Simulation summary

Crystal; Symmetry; Theory; Lowest optical phonon at the zone centre (negative if imaginary) [cm⁻¹]
W2S; P4/nmm; rev-vdW-DF2; 64.03